DFT results

DFT-HSE06 run on near-interface O vacancy with H incorporated in an amorphous Al₂O₃/bixbyite In₂O₃(001) stack, 1.2 Å from interface 1 on the amorphous Al₂O₃ side (remark: one site in one model; shallow levels aren't counted; the passivant doesn't stay bonded at the defect; includes a wider rearrangement of the stack; its depth differs with its charge) finished: stable defect charge q over the entire band gap of bixbyite-type In₂O₃ = 3 e